With PBE+D3(BJ), we obtain for Al2GaP2As (I-4m2) a hole mass (harmonic mean over directions) of 0.263 m_e.